| compound | space group | system | theory | remark | result |
|---|---|---|---|---|---|
| ordered Sn₀.₅Ge₁.₅O₃ | R3 | at 1.5 GPa | HSE | - | calculated E_gap 3.78 eV |
| Ti2TaSn | Fm-3m | - | LDA (VWN) | - | near-Fermi-level density of states (DOS, window half-width ≈ 0.2 eV) 0.807 states/eV per atom; average v_F 3.063 10⁵ m/s |
| BiCu₂Ag | Pmmn | - | HSE | - | calculated E_gap 0.00 eV |
| NaScTe₂ | P3̄m1 | - | r²SCAN | - | lattice thermal conductivity at 300 K, averaged over x, y and z 3.014 W/m·K; phonon thermal conductivity perpendicular to the c-axis at 300 K 3.821 W/m·K; mean κ_lat of the monoisotopic crystal at T = 300 K 3.075 W/m·K |
| SnHf₂Se₄Te₂ | C2/m | - | rVV10 | - | crystallographic density D_x 6.753 g/cc; ⟨d_NN⟩ 2.747 Å; lattice parameter along the a axis 14.62 Å; cell length b 3.860 Å; lattice parameter c 9.373 Å; lattice parameter β (conventional cell) 103.4 degrees |
| ScCuNiSn | F-43m | - | r²SCAN | - | E_form -0.46 eV per atom |
| AlIn₂NP₂ | P3m1 | - | MS0 | - | mean atomic volume 20.4 Å^3/atom |
| MoAl2Cu | Pmmm | - | HSE | - | E_form -0.12 eV per atom |
| PdNiCuAl | I-4m2 | - | MACE-MPA-0 (machine-learned potential) | - | B_0 154 GPa |
| Ca4Ru | Pm-3m | - | HSE | - | E_form 0.16 eV per atom |
| Ba₂TlKBr₆ | R3 | - | PET-MAD-S 1.6 (machine-learned potential) | - | B_0 16 GPa |
| HgLiRbSe₂ | I4̄m2 | - | GGA-PBEsol | - | mean atomic volume 26.2 Å^3/atom |
| Ga₅Mg | P6̄2m | - | HSE | doubtful | near-Fermi-level density of states (DOS, window half-width ≈ 0.2 eV) 0.384 states/eV per atom |
| A15 PdV₃ | Pm3̄n | - | vdW-DF-C09 | - | wavenumber of the lowest-lying optical phonon at the Brillouin zone centre (negative if imaginary) 90.37 1/cm |
| AgCsO₂ | Pmmm | - | DFT-LDA | - | wavenumber of the lowest-lying optical phonon at the Brillouin zone centre (negative if imaginary) 63.25 1/cm |
| Hg3Cd3S5Se | P3m1 | - | PBE0 | - | calculated E_gap 1.30 eV |